Calculated properties

In4GeS4 (Pa-3), Bi on S's site | r2SCAN, against HSE06's band edges | depth of the donor charge transition level from the CBM: 0.73 eV | distance of the deepest charge transition level from the closer band edge: 0.73 eV
Nb8Al16C20F (R-3m), no spin | r²SCAN | average volume per atom: 11.2 A^3/atom
AlLa3Se6 (Cmc21) | r²SCAN | clamped-ion permittivity ε∞ computed with the r2SCAN functional: 6.25
Na5ICl4 (R-3m) | r²SCAN | net magnetic moment μ: 0.00 μB/atom
SnAlAgTe4 (I-4) | DD-r2SCANH with spin-orbit coupling | energy by which the lowest direct gap exceeds the band gap with the DD-r2SCANH functional: 0.43 eV
magnesium hafnate (R3c), (11-20) surface | r²SCAN | surface energy σ: 1.81 J/m2
Y5Sm11O24 (P1) | DD-r2SCANH (remark: 4f levels left out) | energy by which the lowest direct gap exceeds the band gap with the DD-r2SCANH functional: 0.04 eV
NaCrO5As (C2/c) | r²SCAN | net magnetic moment μ: 0.25 μB/atom